DFT results

bare (10$\bar{1}$0) facet of hexagonal wurtzite ZnO, surface Zn atom (bonded to 3 O, and to S of the adsorbate; 0.2 Å above the adsorbate-free surface's top heavy atom) beside reacted EtSH (split into C2H5S (on Zn) and H (on O)), adsorbed at an areal density of 0.75/nm² / r²SCAN on r²SCAN+rVV10 geometries (remark: other products may be lower) / ground-state partial charge on Zn from Bader analysis: 1.16 e / Zn Bader charge (core-hole state, incl. hole charge): 1.71 e